compound; system; theory; remark; result
undercoordinated Si atom with three C neighbours near the interface of 4H-SiC/SiO2 on the polar faces of the 4H-SiC; 0.8 Å into the 4H-SiC from interface 1, the Si face, (0001), of 4H-SiC against SiO2, total charge 0, reaction: Si• + HF → Si-F + H; HSE06 + transition-state theory with a kT/h prefactor; "one path at one site in one model; the released atom ends up bonded, not free; more than one step, with one saddle converged; not checked against measurements"; "log10 of the ZPE-corrected forward rate constant in s⁻¹ at 125 °C -1.0; log10 of the ZPE-corrected forward rate constant in s⁻¹ at 400 °C 4.9; decadic logarithm of the ZPVE-corrected rate constant of the reverse reaction in s⁻¹ at 125 °C -22.0; decadic logarithm of the ZPVE-corrected rate constant of the reverse reaction in s⁻¹ at 400 °C -7.5"
regular Si-O bond near the interface of SiO2 on Si0.75Ge0.25(001) strained to Si; 0.6 Å into the Si0.75Ge0.25 from interface 1, total charge 0, reaction: Si-O + H2 → Si-H + H-O; r²SCAN + transition-state theory with a kT/h prefactor; "one path at one site in one model; the reactants have a lower arrangement; not checked against measurements"; "log10 of the ZPE-corrected forward rate constant in s⁻¹ at 125 °C -16.7; log10 of the ZPE-corrected forward rate constant in s⁻¹ at 400 °C -4.4"
Ge DB backed by three Ge atoms near the Ge(001)/SiO2 interface; 0.7 Å into the Ge from interface 1, total charge +1, reaction: Ge-H + H on an anion → bare Ge + H2; HISS + transition-state theory with a kT/h prefactor; "one path at one site in one model; the reactants have a lower arrangement; not checked against measurements"; "log10 of the ZPE-corrected forward rate constant in s⁻¹ at 125 °C 4.9; log10 of the ZPE-corrected forward rate constant in s⁻¹ at 400 °C 8.4"
host-network oxygen near the interface of a-InGa3Zn2O8 covered by a-HfO2; 2.0 Å into the amorphous HfO2 from interface 2, total charge +1, reaction: O-H → H on another O, sought towards the channel's middle; r²SCAN + transition-state theory with a kT/h prefactor; "one path at one site in one model; not checked against measurements"; "log10 of the ZPE-corrected forward rate constant in s⁻¹ at 125 °C 1.4; log10 of the ZPE-corrected forward rate constant in s⁻¹ at 400 °C 6.3; decadic logarithm of the ZPVE-corrected rate constant of the reverse reaction in s⁻¹ at 125 °C 7.9; decadic logarithm of the ZPVE-corrected rate constant of the reverse reaction in s⁻¹ at 400 °C 10.2"
Si-centred dangling bond with O₂Si back-bonds near the interface of SiO2 grown on Si(110); 1.4 Å into the amorphous SiO2 from interface 1, total charge 0, reaction: Si• + HCl → Si-Cl + H; RPBE + transition-state theory with a kT/h prefactor; "one path at one site in one model; not checked against measurements"; "log10 of the ZPE-corrected forward rate constant in s⁻¹ at 125 °C 8.3; log10 of the ZPE-corrected forward rate constant in s⁻¹ at 400 °C 10.4; decadic logarithm of the ZPVE-corrected rate constant of the reverse reaction in s⁻¹ at 125 °C 8.0; decadic logarithm of the ZPVE-corrected rate constant of the reverse reaction in s⁻¹ at 400 °C 10.3"
near-interface oxygen vacancy in a-HfO2/a-Al2O3; 1.9 Å into the amorphous Al2O3 from interface 1, total charge 0, reaction: the O vacancy + H2 → 2 H on its cations; RPBE + transition-state theory with a kT/h prefactor; "one path at one site in one model; not checked against measurements"; "log10 of the ZPE-corrected forward rate constant in s⁻¹ at 125 °C 3.5; log10 of the ZPE-corrected forward rate constant in s⁻¹ at 400 °C 7.6; decadic logarithm of the ZPVE-corrected rate constant of the reverse reaction in s⁻¹ at 125 °C -9.4; decadic logarithm of the ZPVE-corrected rate constant of the reverse reaction in s⁻¹ at 400 °C -0.1"
near-interface oxygen vacancy in a-Al2O3/a-InGaZnO4; 2.0 Å into the amorphous Al2O3 from interface 1, total charge +2, reaction: H in the O vacancy + H on a nearby anion → the vacancy + H2; r²SCAN + transition-state theory with a kT/h prefactor; "one path at one site in one model; not checked against measurements"; "log10 of the ZPE-corrected forward rate constant in s⁻¹ at 125 °C -3.3; log10 of the ZPE-corrected forward rate constant in s⁻¹ at 400 °C 3.6; decadic logarithm of the ZPVE-corrected rate constant of the reverse reaction in s⁻¹ at 125 °C 8.2; decadic logarithm of the ZPVE-corrected rate constant of the reverse reaction in s⁻¹ at 400 °C 10.3"
near-interface Si dangling bond backed by three N, Si3N4 on the polar faces of GaN; 5.1 Å into the amorphous Si3N4 from interface 2, the N face, (000-1), of GaN against Si3N4, total charge 0, reaction: Si-H → bare Si + H on a nearby anion; HISS + transition-state theory with a kT/h prefactor; "one path at one site in one model; more than one step, with one saddle converged; not checked against measurements"; "log10 of the ZPE-corrected forward rate constant in s⁻¹ at 125 °C -15.6; log10 of the ZPE-corrected forward rate constant in s⁻¹ at 400 °C -3.7; decadic logarithm of the ZPVE-corrected rate constant of the reverse reaction in s⁻¹ at 125 °C 5.6; decadic logarithm of the ZPVE-corrected rate constant of the reverse reaction in s⁻¹ at 400 °C 8.8"
germanium dangling bond with two Ge neighbors and one O neighbor, near the interface between Ge(001) and Al2O3; 0.3 Å into the Ge from interface 2, the lower (001) face of Ge against Al2O3, total charge +1, reaction: Ge-H → bare Ge + H in a nearby bond; HSE06 + transition-state theory with a kT/h prefactor; "one path at one site in one model; a route with other bond changes is lower; a carrier stays in the bands, so the reacting atoms have another charge; not checked against measurements"; "log10 of the ZPE-corrected forward rate constant in s⁻¹ at 125 °C -9.5; log10 of the ZPE-corrected forward rate constant in s⁻¹ at 400 °C -0.1; decadic logarithm of the ZPVE-corrected rate constant of the reverse reaction in s⁻¹ at 125 °C 8.7; decadic logarithm of the ZPVE-corrected rate constant of the reverse reaction in s⁻¹ at 400 °C 10.6"
a regular In-O bond near the interface of amorphous HfO2 on amorphous InGaZn4O7; 0.7 Å into the amorphous InGaZn4O7 from interface 2, total charge 0, reaction: In-O + H2 → In-H + H-O; r²SCAN + transition-state theory with a kT/h prefactor; "one path at one site in one model; not checked against measurements"; "log10 of the ZPE-corrected forward rate constant in s⁻¹ at 125 °C -5.1; log10 of the ZPE-corrected forward rate constant in s⁻¹ at 400 °C 2.5; decadic logarithm of the ZPVE-corrected rate constant of the reverse reaction in s⁻¹ at 125 °C -2.0; decadic logarithm of the ZPVE-corrected rate constant of the reverse reaction in s⁻¹ at 400 °C 4.3"
Si dangling bond (three Si back bonds) near the interface of HfO2/SiO2/Si(001); 0.6 Å into the Si from interface 4, the lower (001) face of Si against SiO2, total charge 0, reaction: Si-H → H in one of that atom's back bonds; HISS + transition-state theory with a kT/h prefactor; "one path at one site in one model; the same calculation in HSE06 missed its lab check"; "log10 of the ZPE-corrected forward rate constant in s⁻¹ at 125 °C -7.5; log10 of the ZPE-corrected forward rate constant in s⁻¹ at 400 °C 1.1; decadic logarithm of the ZPVE-corrected rate constant of the reverse reaction in s⁻¹ at 125 °C 10.0; decadic logarithm of the ZPVE-corrected rate constant of the reverse reaction in s⁻¹ at 400 °C 11.4"
near-interface oxygen vacancy in a-Al2O3/a-InGaZn4O7; 1.3 Å into the amorphous Al2O3 from interface 2, total charge +1, reaction: H in the O vacancy → the vacancy + H on a nearby anion; r²SCAN + transition-state theory with a kT/h prefactor; "one path at one site in one model; not checked against measurements"; "log10 of the ZPE-corrected forward rate constant in s⁻¹ at 125 °C -9.0; log10 of the ZPE-corrected forward rate constant in s⁻¹ at 400 °C 0.2"